| formula | symmetry | case | theory | remark | result |
|---|---|---|---|---|---|
| HfZr2TiN2 | Amm2 | (010) surface, 3.8 Å film | PET-OMAD-S (machine-learned potential) | - | E_surf 2.16 J/m^2 |
| Si3CO8 | C2 | neutral O vacancy (site 2 of 4), 24-atom cell, from the pure elements | DFT-PBE | doubtful: it includes the strain energy of another functional's geometry | E_form 4.26 eV |
| W3Mo4 | C2/m | (001) surface, 10.5 Å film | EAM (force field) | - | E_surf 2.55 J/m^2 |
| In2HfSiO7 | Cm | - | DFT-PBEsol | - | mean Hf–neighbor distance (5 nearest neighbors) 2.007 Å; mean Si–neighbor distance (5 nearest neighbors) 1.891 Å |
| CuAl3 | C2/m | neutral Cu on the Al site (next to 9 Al and 3 Cu), 48-atom cell, Cu-rich | DFT-PBEsol | - | E_form -0.29 eV |
| ordered Mg0.8Zn0.2S | C2/m | (100) surface, 5.3 Å film | HSE06@PBE | - | ionisation energy 5.81 eV |
| Sr2TiRuO6 | P4/mmm | - | DFT-PBE | - | lattice constant a 5.610 Å; c 3.887 Å |
| BaSr2ZrTi2O9 | P-3m1 | - | MACE-MPA-0+D3(BJ) (machine-learned potential) | - | enthalpy of formation -3.38 eV atom⁻¹ |
| rock-salt lead(II) telluride | Fm-3m | substitutional P impurity at the Te site, 1 in 16 | DFT-PBEsol | doubtful | energy of substitution 1.43 eV |
| ZrSiC2 | P63mc | (10-10) surface, 5.7 Å film | DFT-PBEsol | - | average distance from each atom to its closest neighbor 1.901 Å; vertical distance between the film's topmost and bottommost nuclei 5.285 Å; minimum interatomic distance 1.800 Å |
| cesium hexafluorohafnate | P-3m1 | - | PET-MAD-S 1.6 (machine-learned potential) | - | enthalpy of formation -3.74 eV atom⁻¹ |
| wolframite indium tantalate | - | (001) surface, 10.4 Å film | r2SCAN+rVV10 | - | electron affinity 3.72 eV |